Simulation summary

| Formula | System | Functional | Remark | Result |
|---|---|---|---|---|
| short-circuited NiAl/PbTiO₃/NiAl (001) heterostructure with Ni-terminated NiAl and with PbTiO₃ in the tetragonal P4mm phase | 16 cation planes thick, ending in TiO2 below and PbO above, CsCl-type NiAl strained to fit the film, abrupt single-domain model, polarized away from the top interface, planes counted from the interface that the polarization points away from | r2SCAN+rVV10 | not checked against measurements | average cation Bader charge in cation layer 7 1.44 e; average cation Bader charge in cation layer 8 2.31 e; average cation Bader charge in cation layer 9 1.44 e; average cation Bader charge in cation layer 10 2.31 e; average cation Bader charge in cation layer 11 1.44 e; average cation Bader charge in cation layer 12 2.31 e |
| short-circuited Ni(111)/wurtzite Al₀.₆₇Sc₀.₃₃N(0001)/Ni(111) capacitor | 8-cation-layer monodomain film, minority cations ordered in zigzag chains, sharp interfaces, fcc Ni electrodes strained to the film lattice, layer index increasing in the direction of the polarization | r2SCAN+rVV10 | not checked against measurements | average cation Bader charge in cation layer 7 2.23 e; average cation Bader charge in cation layer 8 2.15 e |
| tetragonal (P4mm) PbTiO₃(001) sandwiched between NbO₂-terminated SrNbO₃(001) electrodes under short-circuit conditions | 17 cation planes thick, ending in PbO, cubic perovskite SrNbO3 strained to fit the film, started as one domain, polarity named as it started, planes counted from the interface that the polarization points away from | r2SCAN+rVV10 | not checked against measurements; the film split into two opposed domains, so its polarization and field are only means; the relaxation didn't fully converge | average cation Bader charge in cation layer 7 1.42 e; average cation Bader charge in cation layer 8 2.24 e; average cation Bader charge in cation layer 9 1.42 e; average cation Bader charge in cation layer 10 2.21 e; average cation Bader charge in cation layer 11 1.42 e; average cation Bader charge in cation layer 12 2.22 e |
| short-circuited Mo(110)/wurtzite Al₀.₆₇Sc₀.₃₃N(0001)/Mo(110) capacitor | 8 cation planes thick, ordered alloy with zigzag chains of the rarer cation, bcc Mo strained to fit the film, abrupt single-domain model, polarized from bottom to top, with one N vacancy in the outermost layer at the bottom interface, one per 83 Å², neutral cell, planes counted from the interface that the polarization points away from | r2SCAN+rVV10 | not checked against measurements | average cation Bader charge in cation layer 7 2.22 e; average cation Bader charge in cation layer 8 2.03 e |
| TiN/o-HfO₂/TiN stack in short circuit ((001)-oriented Pca2_1 film, Ti-terminated (111) electrodes) | 8 cation planes thick, rock-salt TiN strained to fit the film, abrupt single-domain model, polarization counted from cubic fluorite, with 1 O removed for each outermost cation at its top interface, polarized away from the top interface, planes counted from the interface that the polarization points away from | r2SCAN+rVV10 | not checked against measurements | average cation Bader charge in cation layer 7 2.64 e; average cation Bader charge in cation layer 8 1.90 e |
| metal-ferroelectric-metal stack of (001)-oriented P4mm BaTiO₃ and Pt(001) electrodes at zero bias | 17-cation-plane film, BaO-ended, fcc Pt epitaxially strained to the film, abrupt interfaces, one polar domain, outermost cation layer at the top interface 100 % Pb, positive bound charge at the top interface, planes numbered from the negatively charged bottom interface | r2SCAN+rVV10 | not checked against measurements | average cation Bader charge in cation layer 7 1.56 e; average cation Bader charge in cation layer 8 2.29 e; average cation Bader charge in cation layer 9 1.56 e; average cation Bader charge in cation layer 10 2.29 e; average cation Bader charge in cation layer 11 1.56 e; average cation Bader charge in cation layer 12 2.29 e |
| wurtzite Al₀.₆₇Sc₀.₃₃N(0001) grown on Pt(111) and capped with Au(111), under short-circuit conditions | 8 cation planes thick, ordered alloy with zigzag chains of the rarer cation, fcc Pt and fcc Au strained to fit the film, abrupt single-domain model, polarized away from the top interface, planes counted from the interface that the polarization points away from | r2SCAN+rVV10 | not checked against measurements | average cation Bader charge in cation layer 7 2.24 e; average cation Bader charge in cation layer 8 2.20 e |
| TiN/o-Hf₀.₅Zr₀.₅O₂/TiN stack in short circuit ((001)-oriented Pca2_1 film, Ti-terminated (111) electrodes) | 8 cation planes thick, ordered alloy, at +1% biaxial strain, rock-salt TiN strained to fit the film, abrupt single-domain model, polarization counted from cubic fluorite, planes counted from the interface that the polarization points away from | r2SCAN+rVV10 | not checked against measurements | average cation Bader charge in cation layer 7 2.61 e; average cation Bader charge in cation layer 8 1.86 e |